Calculated properties

crystal & case & method & remark & result \\
\hline
the gas-phase protolysis Nb(CH3)3Cl2 + HCOOH → Nb(HCOO)(CH3)2Cl2 + CH4 & - & r2SCAN-D4//ωB97X-D3(BJ) & the same calculation in ωB97M-V missed its lab check on activation energies & activation enthalpy at 298 K (from separated reactants, singlet path) -3.2 kJ/mol \\
gas-phase reaction RhF3 + H2 → RhHF2 + HF & - & CCSD(T)//PBE0-D3(BJ) & not checked against measurements; the program warned about an electronic state; oxidative addition wasn't searched & activation enthalpy at 298 K (one step, from separated reactants) 29.7 kJ/mol \\
gas-phase ligand exchange Ti(CH3)2Cp2 + AlCl3 → Ti(CH3)Cp2Cl + Al(CH3)Cl2 & - & PBE0-D3(BJ)//ωB97X-D3(BJ) & not checked against measurements; the saddle lies below the separated products & activation enthalpy at 298 K (from separated reactants, singlet path) -68.8 kJ/mol \\
gas-phase protolysis TaH3Cp2 + CH3SH → TaH2(CH3S)Cp2 + H2 & - & ωB97M-V//ωB97X-D3(BJ) & this method missed its lab check on activation energies & activation enthalpy at 298 K (from separated reactants, singlet path) 128.1 kJ/mol \\
gas-phase protolysis Cu(iPr-amd) + HN(CH3)2 → Cu(N(CH3)2) + HiPr-amd & HiPr-amd: N,N'-diisopropylacetamidine, iPr-amd: N,N'-diisopropylacetamidinate & PBE0-D3(BJ)//ωB97X-D3(BJ) & the same calculation in ωB97M-V missed its lab check on activation energies; the saddle lies below the separated products & activation enthalpy at 298 K (from separated reactants, singlet path) -94.4 kJ/mol \\
vapor-phase conversion of RuOF4 and Al(C2H5)3 into RuO(C2H5)F3 and Al(C2H5)2F by exchange of ligands & - & PBE0-D3(BJ)//ωB97X-D3(BJ) (ωB97X-V for some structures) & not checked against measurements & activation enthalpy at 298 K (from separated reactants, singlet path) -53.3 kJ/mol \\
gas-phase reaction SiHCl3 + HBr → SiBrCl3 + H2 & - & ωB97M-V//ωB97X-D3(BJ) & this method missed its lab check on activation energies & activation enthalpy at 298 K (from separated reactants, singlet path) 177.5 kJ/mol \\
the gas-phase ligand exchange Ir(hfac)(CO)2 + SiH3N(CH3)2 → Ir(N(CH3)2)(CO)2 + SiH3OC(CF3)(CHC(CF3)(O)) & hfac: hexafluoroacetylacetonate & r2SCAN-D4//ωB97X-D3(BJ) & not checked against measurements; the saddle lies below the separated products; a far lower saddle may exist & activation enthalpy at 298 K (from separated reactants, singlet path) 41.9 kJ/mol \\
gas-phase reaction B(CH3)2(NH2) + NH3 → B(CH3)(NH2)2 + CH4 & - & PBE0-D3(BJ)//ωB97X-D3(BJ) & the same calculation in ωB97M-V missed its lab check on activation energies & activation enthalpy at 298 K (from separated reactants, singlet path) 152.6 kJ/mol \\
the gas-phase abstraction RuH2(PF3)4 + H → RuH(PF3)4 + H2 & - & PW6B95-D3(BJ)//ωB97X-D3(BJ) & the same calculation in ωB97M-V missed its lab check on activation energies & activation enthalpy at 298 K (from separated reactants, doublet path) -2.5 kJ/mol \\
the gas-phase reaction CH3CH2NH2 → C2H4 + NH3 & - & r2SCAN-D4//PBE0-D3(BJ) & the same calculation in ωB97M-V missed its lab check on main-group barriers & activation enthalpy at 298 K (one step) 270.9 kJ/mol \\
gas-phase reaction NbCl4F + HF → NbCl3F2 + HCl & - & r2SCAN-D4//ωB97X-D3(BJ) & the same calculation in ωB97M-V missed its lab check on activation energies & activation enthalpy at 298 K (from separated reactants, singlet path) -14.7 kJ/mol \\
vapor-phase conversion of InH2Cl and SiH4 into InH3 and SiH3Cl by exchange of ligands & - & r2SCAN-D4//ωB97X-D3(BJ) & not checked against measurements & activation enthalpy at 298 K (from separated reactants, singlet path) 66.5 kJ/mol \\
ScBr3 + CH3 → ScBr2 + CH3Br (abstraction, gas phase) & - & PW6B95-D3(BJ)//ωB97X-D3(BJ) & the same calculation in ωB97M-V missed its lab check on activation energies; the saddle lies below the separated products & activation enthalpy at 298 K (from separated reactants, doublet path) 55.2 kJ/mol \\
gas-phase silylation Ni(EtCp)2 + SiH4 → Ni(EtCp)(SiH3) + EtCpH & EtCpH: 1-ethylcyclopentadiene & PBE0-D3(BJ)//ωB97X-D3(BJ) & not checked against measurements & activation enthalpy at 298 K (from separated reactants, triplet path) 136.0 kJ/mol \\
vapor-phase conversion of MoHCl3 and SiH4 into MoH2Cl2 and SiH3Cl by exchange of ligands & - & CCSD(T)//ωB97X-D3(BJ) & not checked against measurements; its basis overbinds saddles with such heavy atoms, so the barrier is probably too low & activation enthalpy at 298 K (from separated reactants, triplet path) 88.3 kJ/mol \\
the gas-phase protolysis Si(CH3)3(N(CH3)2) + CH3SH → Si(CH3)3(SCH3) + HN(CH3)2 & - & r2SCAN-D4//ωB97X-D3(BJ) & the same calculation in ωB97M-V missed its lab check on activation energies; part of the path wasn't followed, so the barrier may be higher & activation enthalpy at 298 K (from separated reactants, singlet path) 74.9 kJ/mol \\
gas-phase reaction WF4I2 + HI → WF3I3 + HF & - & PW6B95-D3(BJ)//ωB97X-D3(BJ) & the same calculation in ωB97M-V missed its lab check on activation energies & activation enthalpy at 298 K (from separated reactants, singlet path) 110.4 kJ/mol \\
vapor-phase conversion of CrO2Cl2 and SiH2Cl2 into CrH(O)2Cl and SiHCl3 by exchange of ligands & - & CCSD(T)//ωB97X-D3(BJ) & not checked against measurements; its basis overbinds saddles with such heavy atoms, so the barrier is probably too low & activation enthalpy at 298 K (from separated reactants, singlet path) 93.8 kJ/mol \\
the gas-phase protolysis GeH4 + CH3C(O)OH → GeH3OC(CH3)(O) + H2 & - & PW6B95-D3(BJ)//ωB97X-D3(BJ) & the same calculation in ωB97M-V missed its lab check on activation energies & activation enthalpy at 298 K (from separated reactants, singlet path) 145.3 kJ/mol \\
gas-phase ligand exchange GaF3 + Si(CH3)3(N(CH3)2) → Ga(N(CH3)2)F2 + SiF(CH3)3 & - & ωB97M-V//ωB97X-D3(BJ) & not checked against measurements; the saddle lies below the separated products & activation enthalpy at 298 K (from separated reactants, singlet path) -76.4 kJ/mol \\
gas-phase reaction Ru(C2H5)Cp(CO)2 + GeH4 → RuHCp(CO)2 + GeH3CH2CH3 & - & PW6B95-D3(BJ)//ωB97X-D3(BJ) & not checked against measurements; part of the path wasn't followed, so the barrier may be higher & activation enthalpy at 298 K (from separated reactants, singlet path) 185.2 kJ/mol \\
gas-phase protolysis MoH2(EtCp)2 + CH3OH → MoH(CH3O)(EtCp)2 + H2 & - & ωB97M-V//ωB97X-D3(BJ) & this method missed its lab check on activation energies & activation enthalpy at 298 K (from separated reactants, singlet path) 222.4 kJ/mol \\
abstraction Si(CH3)4(g) + O(g) → Si(CH2)(CH3)3(g) + OH(g) & - & r2SCAN-D4//ωB97X-D3(BJ) & the same calculation in ωB97M-V missed its lab check on activation energies & activation enthalpy at 298 K (from separated reactants, triplet path) -23.6 kJ/mol \\
gas-phase ligand exchange TaH3Cp2 + AlCl3 → TaH2Cp2Cl + AlHCl2 & - & r2SCAN-D4//ωB97X-D3(BJ) & not checked against measurements; the saddle lies below the separated products & activation enthalpy at 298 K (from separated reactants, singlet path) 3.0 kJ/mol \\
gas-phase oxidative addition Ru(cod)(CO)2 + CH3OH → RuH(CH3O)(cod)(CO)2 & cod: 1,5-cyclooctadiene & ωB97M-V//ωB97X-D3(BJ) & this method missed its lab check on activation energies & activation enthalpy at 298 K (from separated reactants, singlet path) 56.9 kJ/mol \\
gas-phase reaction Ta(CH3)Cl2F2 + HF → TaCl2F3 + CH4 & - & CCSD(T)//ωB97X-D3(BJ) & the same calculation in ωB97M-V missed its lab check on activation energies; its basis overbinds saddles with such heavy atoms, so the barrier is probably too low & activation enthalpy at 298 K (from separated reactants, singlet path) 13.1 kJ/mol \\
gas-phase insertion Ti(CH3)2Cp2 + SiCl2 → Ti(SiCl2CH3)(CH3)Cp2 & - & ωB97M-V//ωB97X-D3(BJ) & this method missed its lab check on activation energies & activation enthalpy at 298 K (from separated reactants, singlet path) -13.9 kJ/mol \\
the gas-phase addition WO2Cl2 + HF → WO(OH)Cl2F & - & PBE0-D3(BJ)//ωB97X-D3(BJ) & not checked against measurements; part of the path wasn't followed, so the barrier may be higher & activation enthalpy at 298 K (from separated reactants, singlet path) 23.5 kJ/mol \\
vapor-phase conversion of NbHCl4 and SiH4 into NbH2Cl3 and SiH3Cl by exchange of ligands & - & r2SCAN-D4//ωB97X-D3(BJ) & not checked against measurements & activation enthalpy at 298 K (from separated reactants, singlet path) 84.5 kJ/mol \\
the gas-phase silylation GeH4 + SiH2Cl2 → GeH3SiHCl2 + H2 & - & PW6B95-D3(BJ)//ωB97X-D3(BJ) & not checked against measurements & activation enthalpy at 298 K (from separated reactants, singlet path) 250.7 kJ/mol \\
gas-phase reaction of In(CH3)3 with CH3C(O)OH to form In(CH3C(O)O)(CH3)2 by proton transfer and CH4 elimination & - & CCSD(T)//ωB97X-D3(BJ) & the same calculation in ωB97M-V missed its lab check on activation energies; its basis overbinds saddles with such heavy atoms, so the barrier is probably too low & activation enthalpy at 298 K (from separated reactants, singlet path) -33.9 kJ/mol \\